Simulation summary

Ac1 Na3 S3 [R-3, rhombohedral] by r2SCAN+rVV10 => formation energy -1.70 eV/atom